Fd-3m Ge(110) on I-4 BAsO4(100); r2SCAN+rVV10; work of separation per unit area: 0.626 J m-2; shortest nearest-neighbor distance across the interface: 1.90 Å; interfacial dipole energy: -0.330 eV
Re(0001) on Al2O3(01−12) (corundum structure); r2SCAN+rVV10 (remark: this method failed a lab check: a work of adhesion's change between two substrates); interface separation energy: 1.63 J m-2; adhesion work (no more than twice the surface energy of the metal): 1.63 J m-2; contact angle θ: 119 degrees
rock-salt NbN(100) grown on BaSrTi₂O₆(100) [perovskite (110)]; r2SCAN+rVV10 (remark: this method failed a lab check: work of separation); work of separation per unit area: 1.51 J m-2
Imm2 Cu2SnTe3(010) on R3m GeTe(11-20); r2SCAN+rVV10 (remark: this method failed a lab check: work of separation); work of separation per unit area: 0.673 J m-2